Al3Pt2 (space group No. 164), freestanding 0.63-nm-thick (01-12)-oriented thin film, 9-layer slab; RPBE on rescaled r2SCAN geometries (remark: not checked against measurements); energy per atom relative to the bulk crystal at 0 K: 0.415 eV per atom; effective surface energy γ_eff at 0 K (excess energy per nominal area): 1.29 J m-2
TaN (space group Fm-3m), free-standing 1.14 nm thick (111) film, 9 atomic layers, both faces Ta-terminated; RPBE on rescaled r2SCAN geometries (remark: not checked against measurements); energy per atom relative to the bulk crystal at 0 K (excess atoms referenced to Ta metal): 0.260 eV per atom; 0 K surface excess energy per nominal area with a metallic Ta reservoir for off-stoichiometric atoms: 2.20 J m-2